Calculated properties

Task: estimate the r²SCAN result for tetragonal Y₂NbFeSi₂ (P4̄m2, #115) (remark: doubtful).
Answer: density of states N(E) averaged over approximately EF ± 0.4 eV 0.637 states/eV per atom